First-principles data

formula, system, theory, remark, smallest bond length d(Zr–Cl) [Å], Zr-Cl bond length (max) [Å], minimum Zr–O bond distance to the substrate [Å], longest Zr–O bond length to the surface [Å], height above the topmost non-hydrogen atom of the adsorbate-free surface [Å]
"hydroxylated anatase TiO2(001), with 4.7 terminal OH per nm²", "Zr atom (in Cl3Zr; bonded to 3 Cl, and to 2 O of the surface) of the adsorbed product of the step O-H* + ZrCl4 → O-ZrCl3* + HCl, coverage 0.78 per nm²", r2SCAN+rVV10, the real surface's full reconstruction is left out; the product may have lower forms, 2.36, 2.44, 1.95, 2.22, 1.4